Simulation summary

* Pd diffusion along the Σ7 (321)[-111] symmetric tilt grain boundary in fcc Au: r2SCAN meta-GGA (remark: this method missed its lab check; may depend on the cell's width) diffusion barrier of the Pd_AuV_Au pair along [1-45] 0.67 eV, E_m^[-111] (Pd interstitial/interstitialcy) 0.59 eV